La3TiP5 [P63/mcm] | r2SCAN with spin–orbit coupling (remark: The undoped crystal's own electrons and holes change the coefficient by 10 μV/K or more up to 10²¹ per cm³ at 300 K, up to 10²¹ at 600 K and up to 10²¹ at 900 K, and the second set's often at heavier doping and lower temperature too. Those values hang on the overlap, and on giving electrons and holes the same relaxation time. r2SCAN can close a real gap. HSE06 gives these bands no gap) | undoped electrical conductivity over relaxation time along the a axis at room temperature 63 ×10¹⁸ per Ω m s | undoped electrical conductivity over relaxation time along the a axis at 600 K 62 ×10¹⁸ per Ω m s | undoped electrical conductivity over relaxation time along the a axis at 900 K 63 ×10¹⁸ per Ω m s | intrinsic σ/τ along c at room temperature 550 ×10¹⁸ per Ω m s | intrinsic σ/τ along c at 600 K 540 ×10¹⁸ per Ω m s | intrinsic σ/τ along c at 900 K 530 ×10¹⁸ per Ω m s
Cd4MgTe5 [R3m] | HSE06 with spin–orbit coupling | undoped electrical conductivity over relaxation time at 900 K 0.00034 ×10¹⁸ per Ω m s
HgAg2GeSeS3 [Cm] | r2SCAN with spin–orbit coupling (remark: The undoped crystal's own electrons and holes change the coefficient by 10 μV/K or more up to 10¹⁹ per cm³ at 600 K and up to 10²⁰ at 900 K, and the second set's often at heavier doping and lower temperature too. Those values, of which some even have their sign reversed, hang on the gap, and on giving electrons and holes the same relaxation time. r2SCAN usually makes a gap too narrow. HSE06 gives these bands a gap of 1.04 eV) | lowest principal conductivity over scattering time at room temperature without doping 0.00053 ×10¹⁸ per Ω m s | lowest principal conductivity over scattering time at 600 K without doping 0.092 ×10¹⁸ per Ω m s | lowest principal conductivity over scattering time at 900 K without doping 0.59 ×10¹⁸ per Ω m s
YSbSe3 [P2_1/m] | HSE06 with spin–orbit coupling | intrinsic σ/τ along the most conductive axis at 600 K 3.8e-05 ×10¹⁸ per Ω m s | intrinsic σ/τ along the most conductive axis at 900 K 0.0043 ×10¹⁸ per Ω m s | second-largest principal value of intrinsic σ/τ at 600 K 2.8e-05 ×10¹⁸ per Ω m s | second-largest principal value of intrinsic σ/τ at 900 K 0.0026 ×10¹⁸ per Ω m s | lowest principal conductivity over scattering time at 600 K without doping 9.5e-06 ×10¹⁸ per Ω m s | lowest principal conductivity over scattering time at 900 K without doping 0.00079 ×10¹⁸ per Ω m s
In3Bi3S8 [R-3m] | HSE06 with spin–orbit coupling | undoped electrical conductivity over relaxation time at room temperature 170 ×10¹⁸ per Ω m s | undoped electrical conductivity over relaxation time at 600 K 170 ×10¹⁸ per Ω m s | undoped electrical conductivity over relaxation time at 900 K 170 ×10¹⁸ per Ω m s
Hg2CdZnS4 [I-42m] | r2SCAN with spin–orbit coupling (remark: The undoped crystal's own electrons and holes change the coefficient by 10 μV/K or more up to 10¹⁸ per cm³ at 900 K, and the second set's often at heavier doping and lower temperature too. Those values hang on the gap, and on giving electrons and holes the same relaxation time. r2SCAN usually makes a gap too narrow. HSE06 gives these bands a gap of 1.38 eV) | undoped electrical conductivity over relaxation time at 600 K 0.0034 ×10¹⁸ per Ω m s | undoped electrical conductivity over relaxation time at 900 K 0.070 ×10¹⁸ per Ω m s
Ag8Te3Se [P1] | HSE06 with spin–orbit coupling | lowest principal conductivity over scattering time at room temperature without doping 2.6e-05 ×10¹⁸ per Ω m s | lowest principal conductivity over scattering time at 600 K without doping 0.016 ×10¹⁸ per Ω m s | lowest principal conductivity over scattering time at 900 K without doping 0.17 ×10¹⁸ per Ω m s
OsSc3C4 [C2/m] | HSE06 with spin–orbit coupling | undoped electrical conductivity over relaxation time at room temperature 130 ×10¹⁸ per Ω m s | undoped electrical conductivity over relaxation time at 600 K 130 ×10¹⁸ per Ω m s | undoped electrical conductivity over relaxation time at 900 K 130 ×10¹⁸ per Ω m s